Computed values

FeSbSe (010) surface (space group P21/c), slab thickness = 12.1 Å / v2-sregTM / ionization potential (IP) 4.74 eV
Ba2PtAs2 (010) surface (space group C2/m), slab thickness = 4.3 Å / vdW-DF3-opt1 / ionization potential (IP) 2.81 eV
barium tellurate (BaTeO4) (space group P21/c), (001) facet, slab thickness = 20.3 Å / MGGAC / ionization potential (IP) 5.75 eV
GdCuO2 (11-20) surface (space group R-3m), slab thickness = 3.6 Å / HISS / ionization potential (IP) 5.69 eV
ordered PbS0.5Se0.5 (110) surface (space group P4/nmm), slab thickness = 12.3 Å / TASK / ionization potential (IP) 4.47 eV
Al5PAsSb3 (space group R3m), (11-20) surface, 8.4 Å film / DFT (r2SCAN) / ionization potential (IP) 5.31 eV
post-perovskite magnesium metagermanate (110) surface, slab thickness = 8.1 Å / DFT (LDA) / ionization potential (IP) 6.15 eV
Cu2SnCl6 (space group R3), two-dimensional crystal, 2-layer-thick film / TASK (remark: doubtful) / ionization potential (IP) 5.65 eV
AgInSeTe (11-20) surface (space group R3m), slab thickness = 8.9 Å / DFT (PBEsol) / ionization potential (IP) 5.10 eV
CuTa2O6 (space group P-1), (100) surface, 7.3 Å film / DFT (PBEsol) (remark: not the ground state) / ionization potential (IP) 5.74 eV
Sr4PbS5 (110) surface (space group I4/m), slab thickness = 20.0 Å / DFT (r2SCAN) / ionization potential (IP) 4.03 eV
H4NBr phase III, two-dimensional crystal, 2-layer-thick film / mBEEF / ionization potential (IP) 7.71 eV